- Si–O bond scission in Si(OSiH₃)(CH₃)₂–OSiH₃ (low-k SiCOH cluster model) by H₃PO₄ together with H₃O⁺ in water, 3 further explicit waters, etchant at 1 mol/L, its parts already together, associative path: LC-ωPBE-D3(BJ)/SMD//B3LYP-D4 (remark: this method missed its lab check) ΔG of the reactant complex vs. separated reactants (25 °C) 24.1 kJ mol⁻¹, ΔG‡(TS1) vs. separated reactants (Si–O formation + H transfer, 25 °C) 79.5 kJ mol⁻¹, Gibbs free energy of the intermediate (adduct) relative to the separated reactants at 25 °C 69.0 kJ mol⁻¹, Gibbs free energy of TS2 (Si–O bond cleavage with H transfer) relative to the separated reactants at 25 °C 70.8 kJ mol⁻¹, ΔG_PC relative to isolated reactants (T = 25 °C) 27.3 kJ mol⁻¹
- Si–O bond scission in Si(OH)₂F-OSi(OH)₃, a molecular model of SiO₂, via acidic hydrolysis with H₃O⁺ in water, 4 further explicit waters, etchant at 1 mol/L, associative path: r²SCAN-D4/SMD//B3LYP-D4 (remark: this method missed its lab check; probably too high, as the hydronium must stay beside the bond) ΔG of the reactant complex vs. separated reactants (25 °C) 7.3 kJ mol⁻¹, Gibbs free energy change at 25 °C from the separated reactants to transition state 1 (Si-O bond-forming step) 42.3 kJ mol⁻¹, Gibbs free energy of the second intermediate (adduct) relative to the separated reactants at 25 °C 48.3 kJ mol⁻¹, free energy of the H-transfer transition state TS3 relative to the isolated reactants at 25 °C 56.3 kJ mol⁻¹, Gibbs free energy of the third intermediate (adduct) relative to the separated reactants at 25 °C 58.8 kJ mol⁻¹, ΔG(TS4) vs. separated reactants (Si–O cleavage, 25 °C) 60.2 kJ mol⁻¹
- the aqueous oxidation of the Si-C bond of Si(OH)2F-CH2SiH3 (a cluster model of SiC or SiCO) by H2O2, 3 further explicit waters, etchant at 1 mol/L, multistep oxidation: PBE0-D3(BJ)/SMD//B3LYP-D4 (remark: this method missed its lab check) ΔG of the reactant complex vs. separated reactants (25 °C) 17.5 kJ mol⁻¹, Gibbs free energy of the intermediate (adduct) relative to the separated reactants at 25 °C 65.3 kJ mol⁻¹, ΔG(TS2) relative to separated reactants at 25 °C, C–O forms, Si–C breaks, O–O breaks and H transfers 128.8 kJ mol⁻¹, ΔG_PC relative to isolated reactants (T = 25 °C) -292.4 kJ mol⁻¹
- Al–N bond cleavage in AlCl₂(H₂O)-NHAl(OH)₂(H₂O) (a cluster model of AlN) by OH⁻ in aqueous solution, 3 further explicit waters, etchant at 1 mol/L, hydrolysis: ωB97M-V/C-PCM//B3LYP-D4 (remark: this method missed its lab check; includes the metal's uptake of water; the metal may hold too few waters; forms with a further bridge, which can be much lower, were left out) ΔG of the reactant complex vs. separated reactants (25 °C) -79.5 kJ mol⁻¹, activation free energy ΔG‡ for breaking the Al-N bond at 25 °C (referenced to infinitely separated reactants) -49.9 kJ mol⁻¹, ΔG_PC relative to isolated reactants (T = 25 °C) -133.6 kJ mol⁻¹
- aqueous cleavage of the Si-Si bond of SiF-Si at a corner of a ten-atom cage cut from silicon and capped with H, as on a (111) face (a cluster model of silicon) by F⁻ with NH4⁺, 3 further explicit waters, etchant at 1 mol/L, its parts already together, associative path: ωB97M-V/SMD//B3LYP-D4 (remark: this method missed its lab check) ΔG of the reactant complex vs. separated reactants (25 °C) 29.9 kJ mol⁻¹, Gibbs free energy change at 25 °C from the separated reactants to transition state 1 (Si-F bond-forming step) 32.8 kJ mol⁻¹, ΔG of the first intermediate (adduct) vs. separated reactants at 25 °C 24.1 kJ mol⁻¹, Gibbs energy of the second transition state relative to the separated reactants (Si-O forms and Si-Si breaks, 25 °C) 74.0 kJ/mol, Gibbs free energy change at 25 °C from the separated reactants to the second intermediate, with the bond broken and a new group bonded to the central atom 68.0 kJ mol⁻¹, free energy of the H-transfer transition state TS3 relative to the isolated reactants at 25 °C 69.1 kJ mol⁻¹
- water-induced Ta–O bond scission in aqueous TaO(OH)₂-OTaO(OH)₂ (a molecular model of Ta₂O₅), 1 further explicit water, in pure water, hydrolysis: PBE0-D3(BJ)/SMD//B3LYP-D4 (remark: this method missed its lab check; includes the metal's uptake of water; the metal may hold too few waters; forms with a further bridge, which can be much lower, were left out) ΔG of the reactant complex vs. separated reactants (25 °C) -29.2 kJ mol⁻¹, ΔG_PC relative to isolated reactants (T = 25 °C) 17.4 kJ mol⁻¹
- bond-cleaving attack of HF, accompanied by HCl, on the Si–N bond of the Si3N4 cluster model Si(NH₂)(OH)₂-NHSiH₃ in water, 3 further explicit waters, etchant at 1 mol/L, its parts already together, associative path: ωB97M-V/SMD//B3LYP-D4 (remark: this method missed its lab check) ΔG of the reactant complex vs. separated reactants (25 °C) -32.7 kJ mol⁻¹, ΔG‡(TS1) vs. separated reactants (Si–F formation + H transfer, 25 °C) -19.7 kJ mol⁻¹, ΔG of the first intermediate (adduct) vs. separated reactants at 25 °C -51.5 kJ mol⁻¹, Gibbs free energy of the second intermediate (adduct) relative to the separated reactants at 25 °C -87.5 kJ mol⁻¹, ΔG_PC relative to isolated reactants (T = 25 °C) -113.0 kJ mol⁻¹
- the aqueous cleavage of the Mo-N bond of MoO2(OH)-NHMoO2OH (a cluster model of the oxidised surface of a nitride of Mo) by water, 3 further explicit waters, in pure water, hydrolysis: LC-ωPBE-D3(BJ)/SMD//B3LYP-D4 (remark: this method missed its lab check; includes the metal's uptake of water; the metal may hold too few waters; forms with a further bridge, which can be much lower, were left out) ΔG of the reactant complex vs. separated reactants (25 °C) -28.4 kJ mol⁻¹, activation free energy ΔG‡ for breaking the Mo-N bond at 25 °C (referenced to infinitely separated reactants) -4.9 kJ mol⁻¹, ΔG_PC relative to isolated reactants (T = 25 °C) -87.9 kJ mol⁻¹
- the aqueous cleavage of the Si-O bond of SiH(CH3)2-OSiH3 (a cluster model of a silylated oxide or low-k film) by water, 3 further explicit waters, in pure water, direct path with no adduct: ωB97M-V/SMD//B3LYP-D4 (remark: this method missed its lab check) ΔG of the reactant complex vs. separated reactants (25 °C) 23.1 kJ mol⁻¹, G(TS) − G(separated reactants) at 25 °C for forming Si-O, breaking Si-O and transferring 4 H 120.8 kJ mol⁻¹, ΔG_PC relative to isolated reactants (T = 25 °C) 30.3 kJ mol⁻¹
- the aqueous cleavage of the Si-O bond of Si(CH3)(OH)2-OSiH3 (a cluster model of a low-k organosilicate) by acid hydrolysis with H3O⁺, 4 further explicit waters, etchant at 1 mol/L, associative path: PBE0-D3(BJ)/SMD//B3LYP-D4 (remark: this method missed its lab check; probably too high, as the hydronium must stay beside the bond) ΔG of the reactant complex vs. separated reactants (25 °C) 15.7 kJ mol⁻¹, Gibbs free energy of the intermediate (adduct) relative to the separated reactants at 25 °C 81.4 kJ mol⁻¹, Gibbs free energy of TS2 (Si–O bond cleavage with H transfer) relative to the separated reactants at 25 °C 82.1 kJ mol⁻¹, ΔG_PC relative to isolated reactants (T = 25 °C) 36.9 kJ mol⁻¹
- aqueous oxidation of the Si-Si bond of Si(OH)3-SiH2PH2 (a cluster model of phosphorus-doped silicon) by H2O2, 3 further explicit waters, etchant at 1 mol/L, multistep oxidation: ωB97M-V/SMD//B3LYP-D4 (remark: this method missed its lab check) ΔG of the reactant complex vs. separated reactants (25 °C) 23.2 kJ mol⁻¹, ΔG‡(TS1) vs. separated reactants (Si–O formation + H transfer, 25 °C) 74.5 kJ mol⁻¹, ΔG of the first intermediate (adduct) vs. separated reactants at 25 °C 72.7 kJ mol⁻¹, Gibbs free energy of the second intermediate (adduct) relative to the separated reactants at 25 °C 55.8 kJ mol⁻¹, Gibbs energy of the third transition state relative to the separated reactants (Si-O forms, Si-Si breaks, O-O breaks and 2 H transfers, 25 °C) 104.6 kJ/mol, ΔG_PC relative to isolated reactants (T = 25 °C) -535.8 kJ mol⁻¹
- the aqueous cleavage of the Si-O bond of Si(OH)3-OPO(OH)2 (a cluster model of phosphosilicate glass) by F⁻ with NH4⁺, 3 further explicit waters, etchant at 1 mol/L, its parts already together, associative path: LC-ωPBE-D3(BJ)/SMD//B3LYP-D4 (remark: this method missed its lab check) ΔG of the reactant complex vs. separated reactants (25 °C) -29.3 kJ mol⁻¹, Gibbs free energy change at 25 °C from the separated reactants to transition state 1 (Si-F bond-forming step) 6.5 kJ mol⁻¹, Gibbs free energy of the intermediate (adduct) relative to the separated reactants at 25 °C -32.7 kJ mol⁻¹, Gibbs free energy of TS2 (Si–O bond cleavage) relative to the separated reactants at 25 °C -19.8 kJ mol⁻¹, ΔG_PC relative to isolated reactants (T = 25 °C) -41.2 kJ mol⁻¹